compound  space group  case  theory  hole mass (harmonic mean over directions) [m_e]  energy relative to the unstrained cell [meV/atom]  uniaxial stress, positive in tension [GPa]
ordered In0.5Ga0.5N  Cm  -3% uniaxial strain along [001]  PBEsol  0.256  9.034  -6.929